Computed values

According to ωB97M-V/SMD//B3LYP-D4, the aqueous cleavage of the Zn-O bond of Zn(OH)(H2O)2-OIn(OH)2(H2O) (a cluster model of an oxide of In, Ga, Zn or Sn, such as IGZO or ITO) by oxalic acid (3 added explicit waters, c(etchant) = 1 mol/L, via initial addition of the new group to the metal) (remark: this method missed its lab check; includes the metal's uptake of water; the metal may hold too few waters; forms with a further bridge, which can be much lower, were left out) has an electronic energy of the entrance-channel complex relative to the separated-reactant asymptote of -144.2 kJ mol⁻¹, an electronic energy of the first saddle point (Zn–O bond formation) measured from the separated reactants of -130.0 kJ mol⁻¹, a ΔE_el(INT1, bond intact, new non-aqua ligand on the metal) vs. separated reactants of -158.1 kJ mol⁻¹, an electronic energy of the second intermediate (bond intact, new non-water ligand on the metal) relative to separated reactants of -184.5 kJ mol⁻¹ and an E_el(product complex) − E_el(separated reactants) of -148.2 kJ mol⁻¹.
At the ωB97M-V/SMD//B3LYP-D4 level, silicon nitride Si-N scission by OH⁻ with N(CH₃)₄⁺ (aqueous, cluster model Si(NH₂)₃-NH₂) (3 additional explicit water molecules, 1 M preassociated etchant, associative pathway) (remark: this method missed its lab check) shows an electronic energy of the entrance-channel complex relative to the separated-reactant asymptote of -40.4 kJ mol⁻¹, an electronic energy of the first saddle point (Si–O bond formation) measured from the separated reactants of 5.5 kJ mol⁻¹, an electronic energy of adduct IM1 with respect to the separated reactants of -37.0 kJ mol⁻¹, a relative electronic energy of TS2 (H transfer, separated reactants as zero) of -33.0 kJ mol⁻¹, a relative electronic energy of the second intermediate (adduct, separated reactants set to zero) of -57.0 kJ mol⁻¹ and a third-step (Si–N bond scission) transition-state electronic energy relative to the reactants at infinite separation of -54.8 kJ mol⁻¹.
According to ωB97M-V/SMD//B3LYP-D4, H₃PO₄-induced splitting of NbO(OH)₂-ONbO(OH)₂ (Nb₂O₅ model cluster) at its Nb–O bond under aqueous conditions (3 added explicit waters, c(etchant) = 1 mol/L, via initial addition of the new group to the metal) (remark: this method missed its lab check; includes the metal's uptake of water; the metal may hold too few waters; forms with a further bridge, which can be much lower, were left out) has an electronic energy of the entrance-channel complex relative to the separated-reactant asymptote of -69.5 kJ mol⁻¹, an electronic energy of the first saddle point (Nb–O bond formation) measured from the separated reactants of -60.9 kJ mol⁻¹, a ΔE_el(INT1, bond intact, new non-aqua ligand on the metal) vs. separated reactants of -92.0 kJ mol⁻¹, a relative electronic energy of TS2 (H transfer, separated reactants as zero) of -90.3 kJ mol⁻¹, an electronic energy of the second intermediate (bond intact, new non-water ligand on the metal) relative to separated reactants of -127.0 kJ mol⁻¹ and an electronic energy change from the separate reactants to transition state 3 (2 hydrogen transfers) of -106.6 kJ mol⁻¹.
At the ωB97M-V/SMD//B3LYP-D4 level, the breaking of the Si-N bond in a cluster model of SiBN, Si(OH)₃-NHBH₂, on reaction with HF₂⁻ in the aqueous phase (extra explicit waters: 3, etchant: 1 M, mechanism: associative) (remark: this method missed its lab check) shows an electronic energy of the entrance-channel complex relative to the separated-reactant asymptote of -58.2 kJ mol⁻¹, an electronic energy of the first saddle point (Si–F bond formation) measured from the separated reactants of -7.3 kJ mol⁻¹, an electronic energy of adduct IM1 with respect to the separated reactants of -38.6 kJ mol⁻¹, a relative electronic energy of TS2 (H transfer, separated reactants as zero) of -5.1 kJ mol⁻¹, a relative electronic energy of the second intermediate (adduct, separated reactants set to zero) of -13.2 kJ mol⁻¹ and a third-step (Si–N bond scission) transition-state electronic energy relative to the reactants at infinite separation of -9.1 kJ mol⁻¹.
According to ωB97M-V/SMD//B3LYP-D4, the aqueous cleavage of the Si-H bond of SiH3-H by water (3 further explicit waters, in pure water, direct path with no adduct) (remark: this method missed its lab check) has an electronic energy of the entrance-channel complex relative to the separated-reactant asymptote of -11.3 kJ mol⁻¹, an electronic energy of the transition state relative to the separated reactants (Si-O forms, Si-H breaks and 4 H transfers) of 94.6 kJ/mol and an E_el(product complex) − E_el(separated reactants) of -51.8 kJ mol⁻¹.
According to ωB97M-V/SMD//B3LYP-D4, the aqueous cleavage of the Si-O bond of Si(OH)2-O in the ring Si(OH)2O(SiH2O)4 (a cluster model of SiO2) by HF (extra explicit waters: 3, etchant: 1 M, mechanism: associative) (remark: this method missed its lab check) has an electronic energy of the entrance-channel complex relative to the separated-reactant asymptote of -38.4 kJ mol⁻¹, an electronic energy of the first transition state (Si–F bond formation with hydrogen transfer) with respect to the isolated reactants of -17.8 kJ mol⁻¹, an electronic energy change on forming the intermediate adduct from the isolated reactants of -39.7 kJ mol⁻¹, a ΔE(TS2, Si–O cleavage + H transfer) vs. separated reactants of -17.6 kJ mol⁻¹ and an E_el(product complex) − E_el(separated reactants) of -54.6 kJ mol⁻¹.
According to ωB97M-V/SMD//B3LYP-D4, Si–N bond scission in Si(OH)₃-NHSi(CH₃)₃, a molecular model of SiCN, via acidic hydrolysis with H₃O⁺ in water (extra explicit waters: 3, etchant: 1 M, mechanism: associative) (remark: this method missed its lab check) has an electronic energy of the entrance-channel complex relative to the separated-reactant asymptote of -73.7 kJ mol⁻¹, an electronic energy change on forming the intermediate adduct from the isolated reactants of -73.0 kJ mol⁻¹, an electronic energy change from the separated reactants to the second transition state, in which the Si–N bond is cleaved and 2 H transfers take place of -33.8 kJ mol⁻¹ and an E_el(product complex) − E_el(separated reactants) of -130.4 kJ mol⁻¹.
At the ωB97M-V/SMD//B3LYP-D4 level, the Ge–N hydrolysis step in wet etching of surface-oxidized germanium nitride by pure water (Ge(OH)₃-NH₂ cluster) (in neat water with 3 additional explicit waters, associative route) (remark: this method missed its lab check) shows an electronic energy of the entrance-channel complex relative to the separated-reactant asymptote of -45.7 kJ mol⁻¹, an electronic energy change from the isolated reactants to the first TS (germanium–oxygen bond formation and 2 hydrogen transfers) of -8.3 kJ mol⁻¹, an electronic energy change on forming the intermediate adduct from the isolated reactants of -80.7 kJ mol⁻¹, a TS2 electronic energy (Ge-N bond breaks, vs. free reactants) of -45.9 kJ mol⁻¹ and an E_el(product complex) − E_el(separated reactants) of -61.6 kJ mol⁻¹.
At the ωB97M-V/SMD//B3LYP-D4 level, the aqueous cleavage of the Si-O bond of Si(CH2NH2)(OH)2-OSiH3 (a cluster model of a low-k film or a silane's monolayer) by acid hydrolysis with H3O⁺ (extra explicit waters: 3, etchant: 1 M, mechanism: associative) (remark: this method missed its lab check) shows an electronic energy of the entrance-channel complex relative to the separated-reactant asymptote of -128.9 kJ mol⁻¹, an electronic energy change from the isolated reactants to the first TS (silicon–oxygen bond formation and 2 hydrogen transfers) of -66.6 kJ mol⁻¹, an electronic energy change on forming the intermediate adduct from the isolated reactants of -70.2 kJ mol⁻¹, a ΔE(TS2, Si–O cleavage + H transfer) vs. separated reactants of -62.2 kJ mol⁻¹ and an E_el(product complex) − E_el(separated reactants) of -112.4 kJ mol⁻¹.
According to ωB97M-V/SMD//B3LYP-D4, hydrolysis of Al(OH)₂(H₂O)–OAl(OH)₂(H₂O) (a cluster mimicking Al₂O₃) at the Al–O bond promoted by NH₃(aq) (microsolvated by 3 additional H2O, c(etchant) = 1 mol/L, bond hydrolysis) (remark: this method missed its lab check; includes the metal's uptake of water; the metal may hold too few waters; forms with a further bridge, which can be much lower, were left out) has an electronic energy of the entrance-channel complex relative to the separated-reactant asymptote of -121.1 kJ mol⁻¹, a TS electronic energy relative to free reactants (Al-O bond breaking) of -85.3 kJ mol⁻¹ and an E_el(product complex) − E_el(separated reactants) of -99.6 kJ mol⁻¹.
At the ωB97M-V/SMD//B3LYP-D4 level, the aqueous oxidation of the Si-Si bond of Si(OH)3-SiH3 (a cluster model of silicon) by HO2⁻ (no further explicit waters, etchant at 1 mol/L, multistep oxidation) (remark: this method missed its lab check; with so few waters the separated reactants lie too high, so the etchant seems too reactive) shows an electronic energy of the entrance-channel complex relative to the separated-reactant asymptote of -76.9 kJ mol⁻¹, an electronic energy of the first transition state (Si–O bond formation with hydrogen transfer) with respect to the isolated reactants of -52.4 kJ mol⁻¹, an electronic energy change on forming the intermediate adduct from the isolated reactants of -84.9 kJ mol⁻¹, an electronic energy of the second transition state relative to the separated reactants (Si-O forms, Si-Si breaks, O-O breaks and H transfer) of -55.2 kJ/mol and an E_el(product complex) − E_el(separated reactants) of -624.0 kJ mol⁻¹.
According to ωB97M-V/SMD//B3LYP-D4, the reaction in water of the NH₂O⁻ anion with the silicon nitride model compound Si(NHSiH₃)₃-NH₂ to break the Si–N bond (extra explicit waters: 3, etchant: 1 M, mechanism: associative) (remark: this method missed its lab check) has an electronic energy of the entrance-channel complex relative to the separated-reactant asymptote of -42.2 kJ mol⁻¹, an electronic energy of the first saddle point (Si–O bond formation) measured from the separated reactants of -5.2 kJ mol⁻¹, an electronic energy of adduct IM1 with respect to the separated reactants of -41.7 kJ mol⁻¹, a relative electronic energy of TS2 (H transfer, separated reactants as zero) of -26.7 kJ mol⁻¹, a relative electronic energy of the second intermediate (adduct, separated reactants set to zero) of -41.2 kJ mol⁻¹ and a ΔE_el(TS3, Si–O formation) vs. separated reactants of -11.7 kJ mol⁻¹.
According to ωB97M-V/SMD//B3LYP-D4, the Si-N cleavage reaction in the SiN_x wet etch by aqueous HF (model cluster SiF₃-NH₂) (extra explicit waters: 3, etchant: 1 M, mechanism: associative) (remark: this method missed its lab check) has an electronic energy of the entrance-channel complex relative to the separated-reactant asymptote of -22.2 kJ mol⁻¹, an electronic energy change from the isolated reactants to the first TS (silicon–fluorine bond formation and 2 hydrogen transfers) of -21.7 kJ mol⁻¹, an electronic energy of adduct IM1 with respect to the separated reactants of -70.2 kJ mol⁻¹, a relative electronic energy of TS2 (H transfer, separated reactants as zero) of -68.5 kJ mol⁻¹, a relative electronic energy of the second intermediate (adduct, separated reactants set to zero) of -114.9 kJ mol⁻¹ and a ΔE_el(TS3, Si–O formation) vs. separated reactants of -106.7 kJ mol⁻¹.
According to ωB97M-V/SMD//B3LYP-D4, the aqueous cleavage of the Sn-O bond of Sn(OH)3-OSn(OH)3 (a cluster model of SnO2) by Cl⁻ (3 further explicit waters, etchant at 1 mol/L, a path on which the metal first binds the new group) (remark: this method missed its lab check; includes the metal's uptake of water; the metal may hold too few waters; forms with a further bridge, which can be much lower, were left out) has an electronic energy of the entrance-channel complex relative to the separated-reactant asymptote of -158.9 kJ mol⁻¹, an electronic energy of the first saddle point (Sn–Cl bond formation) measured from the separated reactants of -137.9 kJ mol⁻¹, an electronic energy ΔE of the intact-bond intermediate with a new non-aqua ligand on the metal, measured from the isolated reactants of -183.2 kJ mol⁻¹, a TS2 electronic energy (Sn-O bond breaks, vs. free reactants) of -138.4 kJ mol⁻¹ and an E_el(product complex) − E_el(separated reactants) of -141.4 kJ mol⁻¹.
According to ωB97M-V/SMD//B3LYP-D4, Ga–As bond scission in Ga(OH)₂(H₂O)-AsH₂, a molecular model of GaAs, via acidic hydrolysis with H₃O⁺ in water (no further explicit waters, etchant at 1 mol/L, hydrolysis) (remark: this method missed its lab check; includes the metal's uptake of water; the metal may hold too few waters; with so few waters the separated reactants lie too high, so the etchant seems too reactive) has an electronic energy of the entrance-channel complex relative to the separated-reactant asymptote of -107.4 kJ mol⁻¹, an electronic energy of the first transition state relative to the separated reactants (H transfer) of -11.4 kJ/mol, an electronic energy of the intermediate relative to the separated reactants (with the bond whole and no new group other than water on the metal) of -77.2 kJ/mol, a TS2 electronic energy (Ga-As bond breaks, vs. free reactants) of -62.4 kJ mol⁻¹ and an E_el(product complex) − E_el(separated reactants) of -65.0 kJ mol⁻¹.
At the ωB97M-V/SMD//B3LYP-D4 level, the breaking of the Ge-Si bond in a cluster model of SiGe, Ge(GeH₃)₂(OH)-SiH₃, on reaction with OH⁻ in the aqueous phase (extra explicit waters: 3, etchant: 1 M, mechanism: associative) (remark: this method missed its lab check) shows an electronic energy of the entrance-channel complex relative to the separated-reactant asymptote of -53.8 kJ mol⁻¹, an electronic energy of the first transition state (Ge–O bond formation with hydrogen transfer) with respect to the isolated reactants of -27.3 kJ mol⁻¹, an electronic energy of adduct IM1 with respect to the separated reactants of -37.9 kJ mol⁻¹, a TS2 electronic energy (Ge-Si bond breaks, vs. free reactants) of 17.8 kJ mol⁻¹, a ΔE_elec of INT2 (bond broken, new group on the center) vs. separated reactants of 10.4 kJ mol⁻¹ and a relative electronic energy of TS3 (H transfer, separated reactants set to zero) of 37.3 kJ mol⁻¹.
At the ωB97M-V/SMD//B3LYP-D4 level, the aqueous cleavage of the Si-N bond of Si(OH)3-NH2 (a cluster model of silicon nitride) by H3PO4 (4 further explicit waters, etchant at 1 mol/L, associative path) (remark: this method missed its lab check) shows an electronic energy of the entrance-channel complex relative to the separated-reactant asymptote of -76.5 kJ mol⁻¹, an electronic energy of the first saddle point (Si–O bond formation) measured from the separated reactants of -71.3 kJ mol⁻¹, an electronic energy change on forming the intermediate adduct from the isolated reactants of -110.6 kJ mol⁻¹, a TS2 electronic energy (Si-N bond breaks, vs. free reactants) of -73.7 kJ mol⁻¹ and an E_el(product complex) − E_el(separated reactants) of -142.3 kJ mol⁻¹.
According to ωB97M-V/SMD//B3LYP-D4, the HF-promoted aqueous hydrolysis of the Si-Si bond of Si(SiH₃)F₂-SiH₃ (Si cluster model) (extra explicit waters: 3, etchant: 1 M, mechanism: associative) (remark: this method missed its lab check) has an electronic energy of the entrance-channel complex relative to the separated-reactant asymptote of -30.9 kJ mol⁻¹, an electronic energy of the first transition state (Si–O bond formation with hydrogen transfer) with respect to the isolated reactants of 2.1 kJ mol⁻¹, an electronic energy of adduct IM1 with respect to the separated reactants of -26.7 kJ mol⁻¹, a second-transition-state electronic energy ΔE measured from the isolated reactants (Si–Si bond scission) of 37.8 kJ mol⁻¹, a ΔE_elec of INT2 (bond broken, new group on the center) vs. separated reactants of 34.2 kJ mol⁻¹ and an electronic energy change from the separate reactants to transition state 3 (4 hydrogen transfers) of 43.7 kJ mol⁻¹.
At the ωB97M-V/SMD//B3LYP-D4 level, the aqueous oxidation of the Si-Si bond of SiHF2-SiH3 (a cluster model of silicon) by peracetic acid (3 further explicit waters, etchant at 1 mol/L, multistep oxidation) (remark: this method missed its lab check) shows an electronic energy of the entrance-channel complex relative to the separated-reactant asymptote of -28.0 kJ mol⁻¹, an electronic energy of the first transition state (Si–O bond formation with hydrogen transfer) with respect to the isolated reactants of -18.2 kJ mol⁻¹, an electronic energy change on forming the intermediate adduct from the isolated reactants of -29.4 kJ mol⁻¹, an electronic energy of the second transition state relative to the separated reactants (2 Si-O bonds form, Si-Si breaks and O-O breaks) of 4.3 kJ/mol and an E_el(product complex) − E_el(separated reactants) of -594.8 kJ mol⁻¹.
According to ωB97M-V/SMD//B3LYP-D4, the aqueous cleavage of the Si-N bond of Si(OH)2-NH in the ring Si(OH)2NH(SiH2NH) (a cluster model of silicon nitride) by HF2⁻ (3 further explicit waters, etchant at 1 mol/L, associative path) (remark: this method missed its lab check) has an electronic energy of the entrance-channel complex relative to the separated-reactant asymptote of -55.4 kJ mol⁻¹, an electronic energy of the first saddle point (Si–F bond formation) measured from the separated reactants of -35.0 kJ mol⁻¹, an electronic energy change on forming the intermediate adduct from the isolated reactants of -137.1 kJ mol⁻¹, a TS2 electronic energy (Si-N bond breaks, vs. free reactants) of -126.4 kJ mol⁻¹ and an E_el(product complex) − E_el(separated reactants) of -175.8 kJ mol⁻¹.
According to ωB97M-V/SMD//B3LYP-D4, the aqueous oxidation of the Si-Si bond of SiH(SiH3)(OH)-SiH3 (a cluster model of silicon) by HO2⁻ (3 further explicit waters, etchant at 1 mol/L, multistep oxidation) (remark: this method missed its lab check) has an electronic energy of the entrance-channel complex relative to the separated-reactant asymptote of -68.5 kJ mol⁻¹, an electronic energy of the first saddle point (Si–O bond formation) measured from the separated reactants of -49.7 kJ mol⁻¹, an electronic energy change on forming the intermediate adduct from the isolated reactants of -64.9 kJ mol⁻¹, an electronic energy of the second transition state relative to the separated reactants (Si-O forms, Si-Si breaks, O-O breaks and H transfer) of -46.8 kJ/mol and an E_el(product complex) − E_el(separated reactants) of -599.5 kJ mol⁻¹.
At the ωB97M-V/SMD//B3LYP-D4 level, Ga–P bond scission in Ga(OH)₂(H₂O)-PH₂, a molecular model of GaP, via acidic hydrolysis with H₃O⁺ in water (no further explicit waters, etchant at 1 mol/L, hydrolysis) (remark: this method missed its lab check; includes the metal's uptake of water; the metal may hold too few waters; with so few waters the separated reactants lie too high, so the etchant seems too reactive) shows an electronic energy of the entrance-channel complex relative to the separated-reactant asymptote of -105.0 kJ mol⁻¹, an electronic energy of the first transition state relative to the separated reactants (2 H transfers) of -9.8 kJ/mol, an electronic energy of the intermediate relative to the separated reactants (with the bond whole and no new group other than water on the metal) of -79.4 kJ/mol, a TS2 electronic energy (Ga-P bond breaks, vs. free reactants) of -69.7 kJ mol⁻¹ and an E_el(product complex) − E_el(separated reactants) of -74.6 kJ mol⁻¹.
At the ωB97M-V/SMD//B3LYP-D4 level, hydrolysis of B(OH)₂–NHSiH₃ (a cluster mimicking SiBN) at the B–N bond promoted by H₃PO₄(aq) (extra explicit waters: 3, etchant: 1 M, mechanism: associative) (remark: this method missed its lab check) shows an electronic energy of the entrance-channel complex relative to the separated-reactant asymptote of -35.9 kJ mol⁻¹, an electronic energy of the first saddle point (B–O bond formation) measured from the separated reactants of -6.8 kJ mol⁻¹, an electronic energy of adduct IM1 with respect to the separated reactants of -41.7 kJ mol⁻¹, a relative electronic energy of TS2 (H transfer, separated reactants as zero) of -39.9 kJ mol⁻¹, a relative electronic energy of the second intermediate (adduct, separated reactants set to zero) of -48.8 kJ mol⁻¹ and a third-step (B–N bond scission) transition-state electronic energy relative to the reactants at infinite separation of -30.6 kJ mol⁻¹.
According to ωB97M-V/SMD//B3LYP-D4, the aqueous cleavage of the Si-N bond of Si(NH2)3-NH2 (a cluster model of silicon nitride) by water (helped by acetic acid) (extra explicit waters: 3, etchant: 1 M, mechanism: associative) (remark: this method missed its lab check) has an electronic energy of the entrance-channel complex relative to the separated-reactant asymptote of -67.5 kJ mol⁻¹, an electronic energy of the first saddle point (Si–O bond formation) measured from the separated reactants of -45.1 kJ mol⁻¹, an electronic energy of adduct IM1 with respect to the separated reactants of -75.0 kJ mol⁻¹, a relative electronic energy of TS2 (H transfer, separated reactants as zero) of -75.6 kJ mol⁻¹, a relative electronic energy of the second intermediate (adduct, separated reactants set to zero) of -84.4 kJ mol⁻¹ and an electronic energy of INT3 (adduct) relative to the separated reactants of -79.6 kJ mol⁻¹.
At the ωB97M-V/SMD//B3LYP-D4 level, the aqueous cleavage of the Si-O bond of Si(OH)3-OSn(OH)3 (a cluster model of a silicate of Sn) by HF with H3O⁺ (3 further explicit waters, etchant at 1 mol/L, its parts already together, associative path) (remark: this method missed its lab check; includes the metal's uptake of water; the metal may hold too few waters; forms with a further bridge, which can be much lower, were left out) shows an electronic energy of the entrance-channel complex relative to the separated-reactant asymptote of -148.7 kJ mol⁻¹, an electronic energy of the first transition state (Si–F bond formation with hydrogen transfer) with respect to the isolated reactants of -118.9 kJ mol⁻¹, an electronic energy of adduct IM1 with respect to the separated reactants of -135.0 kJ mol⁻¹, a TS2 electronic energy (2 × H transfer, vs. free reactants) of -118.6 kJ mol⁻¹, a relative electronic energy of the second intermediate (adduct, separated reactants set to zero) of -153.6 kJ mol⁻¹ and a third-step (Si–O bond scission) transition-state electronic energy relative to the reactants at infinite separation of -140.9 kJ mol⁻¹.
According to ωB97M-V/SMD//B3LYP-D4, the wet-etch step in which aqueous NH₂OH, reacting through its O, breaks the Si-O bond of Si(OH)₂F-OSi(OH)₃ (cluster model for SiO₂) (extra explicit waters: 3, etchant: 1 M, mechanism: associative) (remark: this method missed its lab check) has an electronic energy of the entrance-channel complex relative to the separated-reactant asymptote of -70.3 kJ mol⁻¹, an electronic energy of the first saddle point (Si–O bond formation) measured from the separated reactants of -58.6 kJ mol⁻¹, an electronic energy of adduct IM1 with respect to the separated reactants of -82.2 kJ mol⁻¹, a TS2 electronic energy (3 × H transfer, vs. free reactants) of -3.2 kJ mol⁻¹, a relative electronic energy of the second intermediate (adduct, separated reactants set to zero) of -7.1 kJ mol⁻¹ and a third-step (Si–O bond scission) transition-state electronic energy relative to the reactants at infinite separation of -2.2 kJ mol⁻¹.
According to ωB97M-V/SMD//B3LYP-D4, the aqueous cleavage of the Hf-O bond of Hf(OH)3-OAl(OH)2(H2O) (a cluster model of doped or mixed HfO2) by HF with H3O⁺ (with 3 extra waters treated explicitly, 1 mol L⁻¹ preassembled etchant, metal first coordinates the incoming group) (remark: this method missed its lab check; includes the metal's uptake of water; the metal may hold too few waters; forms with a further bridge, which can be much lower, were left out) has an electronic energy of the entrance-channel complex relative to the separated-reactant asymptote of -189.5 kJ mol⁻¹, an electronic energy of the first saddle point (Hf–F bond formation) measured from the separated reactants of -162.3 kJ mol⁻¹, an electronic energy ΔE of the intact-bond intermediate with a new non-aqua ligand on the metal, measured from the isolated reactants of -235.6 kJ mol⁻¹, a TS2 electronic energy (Hf-O bond breaks, vs. free reactants) of -204.3 kJ mol⁻¹ and an E_el(product complex) − E_el(separated reactants) of -223.0 kJ mol⁻¹.
At the ωB97M-V/SMD//B3LYP-D4 level, the aqueous cleavage of the Ge-N bond of Ge(OH)3-NH2 (a cluster model of the oxidised surface of a nitride of Ge) by F⁻ (3 further explicit waters, etchant at 1 mol/L, associative path) (remark: this method missed its lab check) shows an electronic energy of the entrance-channel complex relative to the separated-reactant asymptote of -60.8 kJ mol⁻¹, an electronic energy of the first saddle point (Ge–F bond formation) measured from the separated reactants of -46.5 kJ mol⁻¹, an electronic energy of adduct IM1 with respect to the separated reactants of -68.9 kJ mol⁻¹, a relative electronic energy of TS2 (H transfer, separated reactants as zero) of -34.4 kJ mol⁻¹, a relative electronic energy of the second intermediate (adduct, separated reactants set to zero) of -49.0 kJ mol⁻¹ and a relative electronic energy of TS3 (H transfer, separated reactants set to zero) of -40.4 kJ mol⁻¹.
According to ωB97M-V/SMD//B3LYP-D4, the aqueous cleavage of the Ga-O bond of Ga(OH)F(H2O)-OGa(OH)2(H2O) (a cluster model of Ga2O3) by F⁻ (3 further explicit waters, etchant at 1 mol/L, a path on which the metal first binds the new group) (remark: this method missed its lab check; includes the metal's uptake of water; the metal may hold too few waters; forms with a further bridge, which can be much lower, were left out) has an electronic energy of the entrance-channel complex relative to the separated-reactant asymptote of -89.4 kJ mol⁻¹, an electronic energy of the first transition state (Ga–F bond formation with hydrogen transfer) with respect to the isolated reactants of -76.6 kJ mol⁻¹, an electronic energy ΔE of the intact-bond intermediate with a new non-aqua ligand on the metal, measured from the isolated reactants of -113.6 kJ mol⁻¹, a TS2 electronic energy (Ga-O bond breaks, vs. free reactants) of -86.2 kJ mol⁻¹ and an E_el(product complex) − E_el(separated reactants) of -99.2 kJ mol⁻¹.
According to ωB97M-V/SMD//B3LYP-D4, Si-O bond breaking by H2O in the water-solvated Si(OH)₃-OSiH₃ cluster model of SiO₂ (no further explicit waters, etchant at 1 mol/L, associative path) (remark: this method missed its lab check) has an electronic energy of the entrance-channel complex relative to the separated-reactant asymptote of -21.6 kJ mol⁻¹, an electronic energy of the first saddle point (Si–O bond formation) measured from the separated reactants of 56.9 kJ mol⁻¹, an electronic energy change on forming the intermediate adduct from the isolated reactants of 53.9 kJ mol⁻¹, a ΔE(TS2, Si–O cleavage + H transfer) vs. separated reactants of 110.6 kJ mol⁻¹ and an E_el(product complex) − E_el(separated reactants) of -0.8 kJ mol⁻¹.
According to ωB97M-V/SMD//B3LYP-D4, the aqueous cleavage of the Sn-O bond of Sn(OH)3-OGa(OH)2(H2O) (a cluster model of an oxide of In, Ga, Zn or Sn, such as IGZO or ITO) by HF2⁻ (3 added explicit waters, c(etchant) = 1 mol/L, via initial addition of the new group to the metal) (remark: this method missed its lab check; includes the metal's uptake of water; the metal may hold too few waters; forms with a further bridge, which can be much lower, were left out) has an electronic energy of the entrance-channel complex relative to the separated-reactant asymptote of -136.2 kJ mol⁻¹, an electronic energy of the first saddle point (Sn–F bond formation) measured from the separated reactants of -105.1 kJ mol⁻¹, an electronic energy ΔE of the intact-bond intermediate with a new non-aqua ligand on the metal, measured from the isolated reactants of -171.7 kJ mol⁻¹, a TS2 electronic energy (Sn-O bond breaks, vs. free reactants) of -131.2 kJ mol⁻¹ and an E_el(product complex) − E_el(separated reactants) of -181.0 kJ mol⁻¹.
At the ωB97M-V/SMD//B3LYP-D4 level, the breaking of the Ti-O bond in a cluster model of TiO₂, Ti(OH)₂F-OTi(OH)₃, on reaction with HF₂⁻ in the aqueous phase (3 added explicit waters, c(etchant) = 1 mol/L, via initial addition of the new group to the metal) (remark: this method missed its lab check; includes the metal's uptake of water; the metal may hold too few waters; forms with a further bridge, which can be much lower, were left out) shows an electronic energy of the entrance-channel complex relative to the separated-reactant asymptote of -72.7 kJ mol⁻¹, an electronic energy of the first transition state (Ti–F bond formation with hydrogen transfer) with respect to the isolated reactants of -60.0 kJ mol⁻¹, a ΔE_el(INT1, bond intact, new non-aqua ligand on the metal) vs. separated reactants of -120.6 kJ mol⁻¹, an electronic energy change from the separated reactants to the second transition state, in which a new Ti–F bond is formed of -97.3 kJ mol⁻¹, an electronic energy of the second intermediate (bond intact, new non-water ligand on the metal) relative to separated reactants of -156.3 kJ mol⁻¹ and a third-step (Ti–O bond scission) transition-state electronic energy relative to the reactants at infinite separation of -91.5 kJ mol⁻¹.